| Crystal | Space group | Method | Lattice constant a [Å] | Lattice constant b [Å] | Lattice constant c [Å] | Density [g/cm³] | Mean distance to the nearest neighbour [Å] |
|---|---|---|---|---|---|---|---|
| orthorhombic KBa₂BiO₅ | Immm | r2SCAN meta-GGA | 4.280 | 6.479 | 12.22 | 5.907 | 2.338 |